Calculated properties

With binary-encounter-Bethe (BEB) theory on Hartree-Fock orbitals with an ωB97M-V threshold, we obtain for gaseous W(NH2)3 (name: triamidotungsten) (remark: not checked against measurements) a total electron impact ionisation cross-section at 8 eV of 0.139 Å², a total electron impact ionisation cross-section at 10 eV of 0.682 Å² and a total electron impact ionisation cross-section at 12 eV of 1.70 Å².

Calculations on the surface step Ir(acac)3* → Ir(CH3C(O)CC(CH3)O)(acac)2* + H* on a slab of Ir(211) carrying 2.2 preadsorbed Si atoms per nm² (1.82 nm² cell, acac: acetylacetonate) with r2SCAN+rVV10//rev-vdW-DF2 (remark: the same calculation in rev-vdW-DF2 missed its lab check on clean surfaces' barriers; the barrier may be far too high, as the path may not begin at the reactant's lowest pose; the clean surface was searched harder than the layer) yield a ΔΔE_TS (covered − clean, each vs. gas phase) of 0.72 eV.